Computed values

We ran an independent-particle absorption spectrum (r2SCAN+rVV10, shifted to HSE06's gap) on LiBiMgCl6 (R3) (gap: HSE06, wavelength: 589, thickness: 500) and found that its constringence is 23.7.